First-principles data

1. CeMg(PO4)2 (I-4m2): r2SCAN+rVV10 formation energy -2.96 eV per atom